{"compound": "thermal ALD of Ru on Ru(0001) from Ru(hfac)2(CO)2, then Zn(C2H5)2", "system": "doses: 10 Pa for 2 s then 100 Pa for 10 s, with 5 s purges, hfac: hexafluoroacetylacetonate", "method": "a mean-field microkinetic model on RPBE//rev-vdW-DF2 (worse than guessing on published processes)", "remark": "this model missed its lab check; the model has no sink for the precursor's carbon, so any that stays limits growth; no growth of Ru, with solid C favoured; that may be false, as this functional puts deposition too far uphill", "net growth per cycle of ruthenium at a deposition temperature of 100 °C [atoms/nm²]": 0.00, "net growth per cycle of ruthenium at a deposition temperature of 200 °C [atoms/nm²]": 0.00, "net growth per cycle of ruthenium at a deposition temperature of 300 °C [atoms/nm²]": 0.00, "net growth per cycle of ruthenium at a deposition temperature of 400 °C [atoms/nm²]": 0.00}